First-principles data

Crystal & System & Method & Remark & Result \\
\hline
clean InP(110) surface & reaction AsH3(g) → AsH2* + H* (dissociative adsorption; AsH2 goes to the In atom and H to the P atom) at two bonded surface atoms (bare In and bare P), slab area 1.47 nm² per cell & rev-vdW-DF2//r2SCAN+rVV10 & not checked against measurements & adsorption energy before reaction (negative if bound) -0.53 eV; reaction energy (from the separated reactants to the product) -0.91 eV \\
SiIN(CH3)2(ads) → N(CH3)2(ads) + SiI(ads) on TiSi(210) (Si termination, cell axes b < c < a) & - & optB88-vdW//rev-vdW-DF2 & the same calculation in rev-vdW-DF2 missed its lab check & activation barrier from the adsorbed reactant 0.85 eV \\